Simulation summary

Y-Mg-Pt-Ag compound YMgPtAg (F-43m, cubic) by r²SCAN -> λ at the reflectance dip 420 nm, R at the reflectance dip 29 %
Y-Pd-Bi compound Y₂Pd₂Bi (P4/mbm, tetragonal) by r²SCAN -> mean atomic volume 22.7 Å³ per atom
BaAu2Ga5 (C2/m) by r²SCAN -> imaginary part of the interband dielectric function at 0.5 eV 62, imaginary part of the interband dielectric function at 0.75 eV 59, imaginary part of the interband dielectric function at 1 eV 49, imaginary part of the interband dielectric function at 1.25 eV 39, imaginary part of the interband dielectric function at 1.5 eV 33, imaginary part of the interband dielectric function at 2 eV 28
HfNiRh4Zn2 (P4/mmm) by r²SCAN -> E_form -0.56 eV per atom
silver copper chromium oxide AgCuCr₂O₄ (P-6m2, hexagonal) by r²SCAN+U -> main component V_zz of the EFG tensor at Ag -17.3 ×10²¹ V/m², Ag quadrupolar asymmetry parameter η_Q 0.00, main component V_zz of the EFG tensor at Cu -8.02 ×10²¹ V/m², Cu quadrupolar asymmetry parameter η_Q 0.00, absolute value of the nuclear quadrupole coupling constant of copper 42.6 MHz, highest pure quadrupole resonance frequency of copper 21.3 MHz
Sc-Mg-Ir-In compound Sc₂MgIr₄In (P4/mmm, tetragonal) by r²SCAN -> imaginary part of the interband dielectric function at 0.5 eV 16, imaginary part of the interband dielectric function at 0.75 eV 8.7, imaginary part of the interband dielectric function at 1 eV 19, imaginary part of the interband dielectric function at 1.25 eV 37, imaginary part of the interband dielectric function at 1.5 eV 34, imaginary part of the interband dielectric function at 2 eV 18
Cs2TlNi2F7 (I4/mmm) by r²SCAN+U -> main component V_zz of the EFG tensor at Ni -3.22 ×10²¹ V/m², Ni quadrupolar asymmetry parameter η_Q 0.00, absolute value of the nuclear quadrupole coupling constant of nickel 12.6 MHz, highest pure quadrupole resonance frequency of nickel 6.31 MHz
LaMn3Ti4O12 (Im-3) by r²SCAN+U -> local magnetic moment on Mn 4.17 μ_B, local magnetic moment on Ti 0.24 μ_B
Li₂CuBrCl₂ (Cmc2₁, orthorhombic) by HSE -> calculated E_g (direct) 4.21 eV, calculated band gap including spin-orbit coupling 4.18 eV
K₂Mn(PO₄)₂ (P-3, trigonal) by r²SCAN+U -> calculated E_g (direct) 2.42 eV
lanthanum tin nitride La₃SnN₂ (Pmmn, orthorhombic) by r²SCAN+rVV10 -> DOS at the Fermi level 0.53 per eV per atom
Hf5ZrCo6 (Immm) by r²SCAN -> calculated band gap including spin-orbit coupling 0.00 eV
bismuth oxyfluoride (R-3m, rhombohedral) by r²SCAN shifted to the HSE06 gap -> absorption threshold for vertical transitions at α = 1 μm⁻¹ 4.84 eV, calculated energy difference ΔE (absorption onset minus band gap) 0.58 eV, absorption threshold for vertical transitions at α = 10 μm⁻¹ 5.17 eV, direct absorption coefficient at 589 nm 0.00 per μm, theoretical maximum power conversion efficiency of a 0.5 μm thick solar cell from direct absorption 0.0 %
silver scandium selenide AgScSe₂ (P-3m1, trigonal) by r²SCAN -> pressure coefficient of the band gap dE_g/dP -49.1 meV/GPa, calculated change in band gap per unit volumetric strain 3.37 eV, calculated derivative of the smallest direct gap with respect to ln V 3.20 eV, hydrostatic bulk modulus 68.6 GPa
plutonium(III) oxysulfide (P-3m1, trigonal) by HSE -> calculated E_g 2.28 eV
Ba2ZnAlF9 (Pnma) by r²SCAN shifted to the HSE06 gap -> static refractive index n(0) 1.50, electronic dielectric constant 2.24, refractive index at 589 nm 1.50, optical anisotropy Δn in the long-wavelength limit 0.002, birefringence at 589 nm 0.002, V-number 110